Calculated properties

When the (10-10) face of Co1 Pd1 (R-3m) (6.1 Å slab) is calculated with DFT-PBEsol, the electronic density of states near the Fermi level (within about 0.2 eV) is 1.230 states/eV per atom, the electron spin polarization in an energy window around EF is -75.53 % and the largest atomic spin magnetic moment is 1.944 μ_B. When the (11-20) face of CuPt-ordered Ga2PAs (8.0 Å slab) is calculated with HSE06@PBE, the ionization energy is 5.4 eV. When the (110) face of Hg1 Pt1 Sn1 (F-43m) (9.1 Å slab) is calculated with DFT-PBEsol, the surface energy is 0.8 J/m2. We ran DFT-r2SCAN on a neutral Hf vacancy in HfTiC2 (R-3m) (28-atom cell) and found that its average outward displacement of the defect's nearest neighbors is 0.082 angstrom and its max. displacement of host atoms is 0.083 angstrom. When the (110) face of Mn1 S2 Zn1 (P4/mmm) (7.3 Å slab) is calculated with DFT (LDA), the calculated electronic band gap is 0.0 eV. When Si substituting for In in InAlN2 (P3m1) (under +1.5% of biaxial strain in the (0001) plane (on the ordered crystal's own axes), 1 in 9) is calculated with DFT-PBEsol, the calculated largest gap near EF is 1.061 eV and the calculated E_LUMO − E_HOMO is 0.000 eV. As measured, Al0.5In0.5N (alloy, wurtzite, P63mc) has an optical gap of 2.56 eV (film, sputtered on sapphire, degenerate n-type 10^20-10^21 cm-3, Burstein-Moss shifted). We ran optB88-vdW on the (10-10) face of C3 Ta2 Zr1 (P-3m1) (8.3 Å slab) and found that its electronic density of states near the Fermi level (within about 0.2 eV) is 0.349 states/eV per atom. When Pd substituting for Cu in ZrCu2Cd (Fm-3m) (1 in 16) is calculated with PET-MAD-S 1.6 (machine-learned potential), the substitutional energy is -0.7 eV. We ran DFT-PBEsol on Hf1 O8 Si2 Sn1 (I-4m2) and found that its volume per atom is 11 Å³ per atom. When TaSnS3Se (Pm) is calculated with PET-MAD-S 1.6 (machine-learned potential) (remark: doubtful: it includes the strain energy of another functional's geometry), the formation energy from the elements is -0.8 eV/atom. We ran DFT-PBE on wurtzite SiGe (P63mc) and found that its volume per atom is 22 Å³ per atom. We ran DFT-r2SCAN on the neutral H interstitial (H(i)) in Al2 In1 Sb3 (I-4m2) (supercell of 30 atoms) and found that its calculated largest gap near EF is 0.592 eV and its calculated E_LUMO − E_HOMO is 0.384 eV.